According to DD-PBE0 on HSE06 geometries, substitutional P on the Si site (PSi) in zircon-type hafnium silicate (charge state -2, total spin 1/2, approximate point group C1) (remark: this charge is never the stable one) has a total hafnium spin population of 0.05 electrons, a total oxygen spin population of 0.39 electrons, a total phosphorus spin population of 0.52 electrons and a total silicon spin population of 0.05 electrons.